At the PET-OMat-S (machine-learned potential) level, LaYH6O6 (P-6) shows a volume of 9.6 Å³/atom.
According to GFN1-xTB (tight binding), Sn3Si (P3m1) (uniaxial strain ε = -2.25% along [0001]) has an energy relative to the unstrained cell of 3.404 meV/atom and a uniaxial stress, positive in tension of -1.438 GPa.